## gas-phase dissociation Si(OMe)3(OPh)⁺ → Si(OMe)2(OPh) + OCH3⁺ (rearranged)
ωB97M-V//ωB97X-D3(BJ) results
remark: not checked against measurements
dissociation energy at 0 K: 4.66 eV

## unimolecular decomposition ZrF2Cl⁻ → F + ZrFCl⁻ in vacuum
ωB97M-V//ωB97X-D3(BJ) results
remark: not checked against measurements; a ground state's spin is unsure
dissociation energy at 0 K: 6.71 eV

## dissociation of gas-phase SiH3(OH)⁺ into SiH2(OH)⁺ and H
ωB97M-V//ωB97X-D3(BJ) results
remark: not checked against measurements
dissociation energy at 0 K: 0.29 eV

## the gas-phase dissociation GaCl2(OH)⁺ → GaCl2 + OH⁺
ωB97M-V//ωB97X-D3(BJ) results
remark: not checked against measurements
dissociation energy at 0 K: 5.99 eV